DFT results

intermetallic Pd2CuGa in P4/mmm, +1.6% (001) biaxial strain, out-of-plane dimension fixed | PET-OMat-S (machine-learned potential) | strain-induced change in total energy: 6.919 meV/atom | average of the two in-plane principal stresses (tension taken as positive): 4.680 GPa
intermetallic Sr4Ag3Sn in Pmm2, +1% (001) biaxial strain | CHGNet 0.3.0 (machine-learned potential) | strain-induced change in total energy: 0.593 meV/atom | average of the two in-plane principal stresses (tension taken as positive): 0.289 GPa
černýite (Cu2CdSnS4), ε_[110] = -1%, uniaxial | SOGGA | strain-induced change in total energy: 0.514 meV/atom | σ (uniaxial, tension positive): -0.756 GPa
C6H6N4O2 in P-1, -1.5% biaxial strain in the (001) plane | r²SCAN+D3(BJ) | strain-induced change in total energy: 0.404 meV/atom | average of the two in-plane principal stresses (tension taken as positive): -0.456 GPa